Sr4S3 (R-3m) by HSE06 → DOS near EF (about ±0.2 eV) 0.160 states/eV per atom
tetragonal Cu4MnTe4 (I-42m, #121), (001) surface, thickness t = 5.9 Å by HSE06 → DOS near EF (about ±0.2 eV) 0.466 states/eV per atom, near-EF spin polarization 17.44 %, largest local spin magnetic moment μ_spin 4.236 μB
tetragonal WZnAl2 (I-4m2, #119), (100) surface, thickness t = 7.4 Å by r2SCAN+D3(BJ) → DOS near EF (about ±0.2 eV) 0.380 states/eV per atom
tetragonal Hf2Zr2TiN5 (I4mm, #107), (110) surface, thickness t = 9.0 Å by vdW-DF3-opt1 → DOS near EF (about ±0.2 eV) 0.469 states/eV per atom
tetragonal MnFeGa (I4mm, #107), (110) surface, thickness t = 5.5 Å by HSE06 → DOS near EF (about ±0.2 eV) 0.325 states/eV per atom, near-EF spin polarization -11.50 %, largest local spin magnetic moment μ_spin 3.824 μB
CaPd2InGa, (100) thin film, ca. 9 Å thick, in the ordered crystal's own setting, outermost Ga sites occupied by Al by HSE06 → DOS near EF (about ±0.2 eV) 0.411 states/eV per atom
tetragonal WRu3 (I4/mmm, #139), (100) surface, thickness t = 7.6 Å by r2SCAN+SOC → DOS near EF (about ±0.2 eV) 1.042 states/eV per atom
tetragonal ordered Nb2W0.5Mo2.5 (P4/mmm, #123), (110) surface, thickness t = 9.0 Å by PBEsol (remark: doubtful) → DOS near EF (about ±0.2 eV) 0.785 states/eV per atom
trigonal Fe2Si (P-3m1, #164) by PBEsol+SOC → DOS near EF (about ±0.2 eV) 0.586 states/eV per atom, largest local spin magnetic moment μ_spin 2.521 μB, magnitude of the largest atomic orbital magnetic moment 0.044 μB
hexagonal TiRhAs (P-62m, #189), (10-10) surface, thickness t = 11.1 Å by r2SCAN+SOC → DOS near EF (about ±0.2 eV) 0.801 states/eV per atom
LaFeCN (P4/nmm), (100) surface, 3.6 Å film by MS1 (remark: doubtful) → DOS near EF (about ±0.2 eV) 0.322 states/eV per atom
tetragonal MnFe2Ni3 (P4/nmm, #129), (100) surface, thickness t = 3.5 Å by LDA → DOS near EF (about ±0.2 eV) 1.072 states/eV per atom, largest local spin magnetic moment μ_spin 3.937 μB
orthorhombic FeN2 (Pnnm, #58) by PBEsol → DOS near EF (about ±0.2 eV) 0.835 states/eV per atom
orthorhombic LaGe (Cmcm, #63), (100) surface, thickness t = 11.3 Å by HSE06 → DOS near EF (about ±0.2 eV) 0.597 states/eV per atom
orthorhombic FePd3Cu (Cmcm, #63), (001) surface, thickness t = 7.7 Å by WC → DOS near EF (about ±0.2 eV) 0.769 states/eV per atom, near-EF spin polarization -58.27 %, largest local spin magnetic moment μ_spin 3.281 μB
tetragonal Ca2Mg5Y (I4/mmm, #139), (100) surface, thickness t = 5.3 Å by HSE06 → DOS near EF (about ±0.2 eV) 0.740 states/eV per atom
monoclinic Y4CuIn (P2_1/m, #11), (010) surface, thickness t = 13.9 Å by HSE06 → DOS near EF (about ±0.2 eV) 0.802 states/eV per atom
SrAg2GaS4, (100) film, about 10 Å thick (on the ordered crystal's own axes), with O for the outermost S by PBEsol → DOS near EF (about ±0.2 eV) 0.381 states/eV per atom
tetragonal HfGaAl (P4/nmm, #129), (001) surface, thickness t = 14.0 Å by MVS → DOS near EF (about ±0.2 eV) 0.438 states/eV per atom
TaNb2W2Mo (Cmmm), (100) surface, 9.6 Å film by r²SCAN → DOS near EF (about ±0.2 eV) 1.176 states/eV per atom
orthorhombic Ti2Ta2Zn (Fmmm, #69), (001) surface, thickness t = 11.0 Å by r²SCAN → DOS near EF (about ±0.2 eV) 1.123 states/eV per atom
tetragonal Mg2Y3Ag (P4/mmm, #123), (110) surface, thickness t = 7.8 Å by HSE06 → DOS near EF (about ±0.2 eV) 0.904 states/eV per atom
monoclinic ZrPd6Au2 (C2/m, #12), (100) surface, thickness t = 4.2 Å by r²SCAN → DOS near EF (about ±0.2 eV) 0.969 states/eV per atom
trigonal Nb4V2Mo3 (P-3m1, #164), (10-10) surface, thickness t = 7.8 Å by r²SCAN → DOS near EF (about ±0.2 eV) 1.062 states/eV per atom
monoclinic Sr2Ag2Ge (C2/c, #15), (010) surface, thickness t = 8.9 Å by rev-vdW-DF2 → DOS near EF (about ±0.2 eV) 0.450 states/eV per atom
Ti3AgS6 (R-3) by r²SCAN → DOS near EF (about ±0.2 eV) 0.442 states/eV per atom
orthorhombic Ti5WGe2Si2 (Cmmm, #65), (100) surface, thickness t = 7.1 Å by r²SCAN → DOS near EF (about ±0.2 eV) 0.864 states/eV per atom
orthorhombic Ni5In3Sn2 (Cmcm, #63), (110) surface, thickness t = 7.9 Å by r²SCAN → DOS near EF (about ±0.2 eV) 0.559 states/eV per atom
rhombohedral Ti2CAs (R-3m, #166), (11-20) surface, thickness t = 4.8 Å by r2SCAN+SOC → DOS near EF (about ±0.2 eV) 0.499 states/eV per atom
rhombohedral Mg4Ag3Ge (R-3m, #166), (11-20) surface, thickness t = 7.0 Å by PBEsol (remark: doubtful) → DOS near EF (about ±0.2 eV) 0.287 states/eV per atom
tetragonal Sc3PdGa2 (P4/mmm, #123), (101) surface, thickness t = 9.4 Å by PBEsol → DOS near EF (about ±0.2 eV) 0.786 states/eV per atom
tetragonal AuAg4 (I4/m, #87), (110) surface, thickness t = 4.5 Å by rMGGAC → DOS near EF (about ±0.2 eV) 0.244 states/eV per atom